Simulation summary

* TiSeTe, freestanding sheet: DFT-PBEsol (remark: doubtful) electron work function 5.06 eV
* ReMoS4, freestanding sheet, at the lattice parameters of MoReSe4: DFT (r2SCAN) electron work function 4.59 eV
* MoWTe4, freestanding sheet: DFT (r2SCAN) electron work function 4.54 eV
* SnMoS4, sheet, +1% biaxial strain in its plane: DFT-PBE electron work function 6.00 eV
* CuO, sheet, on the lattice of SnO: hybrid DFT (HSE06) (remark: doubtful: this k-mesh is coarse for a metal) electron work function 6.20 eV
* VWSe2Te2, freestanding sheet, uniaxial strain εxx = +6%, x ∥ shortest lattice vector: PW91 (remark: doubtful) electron work function 4.84 eV
* Fe2STe, freestanding sheet: DFT-PBEsol (remark: doubtful: a missing or small moment may come from starting with too little spin, or none) electron work function 4.34 eV
* CrCoS2I2, freestanding sheet, at the lattice parameters of CoCrS2Br2: PBEsol+U (remark: doubtful) electron work function 5.20 eV
* PtSTe, freestanding sheet: hybrid DFT (HSE06) (remark: doubtful: this k-mesh is coarse for a metal) electron work function 4.04 eV
* CrVCl6, freestanding sheet, in-plane uniaxial ε = -1%, ⊥ shortest lattice translation: DFT-PBEsol electron work function 5.77 eV
* FeMgClBr3, freestanding sheet, ΔL/L0 = +4% along the in-plane direction orthogonal to a shortest lattice vector, other dimensions clamped: DFT-PBEsol electron work function 5.26 eV
* HfWS3Se, freestanding sheet: DFT-PBEsol (remark: doubtful) electron work function 6.07 eV
* VOBr, freestanding sheet, uniaxial strain εxx = +2%, x ∥ shortest lattice vector: DFT-PBEsol electron work function 4.94 eV
* SnHfS2Se2, freestanding sheet, biaxial strain ε∥ = -1.6%: vdW-DF-C09 electron work function 6.00 eV
* GeSb2S4, freestanding sheet, biaxial strain ε∥ = +1%: rev-vdW-DF2 (remark: doubtful) electron work function 6.23 eV
* GeBi2S4, freestanding sheet, at the lattice parameters of GeBi2Se4: DFT (LDA) (remark: doubtful) electron work function 6.33 eV